First-principles data

We ran r2SCAN meta-GGA on Sr₂Nb₂SiO₇ (Pmc2₁, no. 26) and found that its energy of formation is -3.02 eV per atom. We ran r2SCAN meta-GGA on Ir₉Si₅ (P3̄m1, no. 164) and found that its energy of formation is -0.59 eV per atom. When ZrCoBi (F-43m) is calculated with r2SCAN meta-GGA, the energy of formation is -0.42 eV per atom. We ran r2SCAN+rVV10 on Nb₆I₁₃F (Cmc2₁, no. 36) and found that its energy of formation is -0.77 eV per atom. We ran HSE06 hybrid DFT on ilmenite-type MgGeO3 (R-3) and found that its energy of formation is -2.20 eV per atom. As measured, MgGeO3 (phase not stated) has a formation enthalpy of -1208.3 kJ/mol (298 K). We ran r2SCAN meta-GGA on LuBiO₂ (R3̄m, no. 166) and found that its energy of formation is -2.57 eV per atom. When IrBi₂ (P31m, no. 157) is calculated with r2SCAN meta-GGA, the energy of formation is -0.01 eV per atom. We ran r2SCANh on YCd2AsSe2 (P-3m1) and found that its energy of formation is -1.13 eV per atom. We ran r2SCAN meta-GGA on Cs₄La₃YSe₈ (R3̄m, no. 166) and found that its energy of formation is -2.07 eV per atom. When NbGeSb (I4/mmm, no. 139) is calculated with r2SCAN meta-GGA, the energy of formation is -0.20 eV per atom. We ran DFT (PBEsol) on TaMoC (P3̄m1, no. 164) and found that its energy of formation is -0.42 eV per atom. When wakefieldite (YVO₄) is calculated with HSE06 hybrid DFT, the energy of formation is -3.15 eV per atom. When RhAl₂ (Fm3̄m, no. 225) is calculated with r2SCAN meta-GGA, the energy of formation is -0.72 eV per atom. When HfTi₃₆Si₁₇N₁₈ (P6̄m2, no. 187) is calculated with DFT (PBEsol), the energy of formation is -1.35 eV per atom. We ran r2SCAN meta-GGA on Ni₃Al₂Ge (P3̄m1, no. 164) and found that its energy of formation is -0.47 eV per atom. We ran DFT (PBEsol) on K₂Th₂O₅ (C2/m, no. 12) and found that its energy of formation is -2.97 eV per atom.